{"compound": "2D heterostructure PbI2/SbI3", "method": "r2SCAN+rVV10 with HSE06 band edges", "conduction band step from SbI3 to PbI2 [eV]": -0.295}